Within RPBE on r²SCAN geometries, Mo on Ti's site in amorphous Ru50Ti50 (mean over sites) (remark: not checked against measurements; a learned potential made the glass; only 1 site gave a value; sites were chosen for an easy hop of the host's atom) is found to have a ΔE‡ for the hop into a neighboring Ti vacancy of 1.93 eV.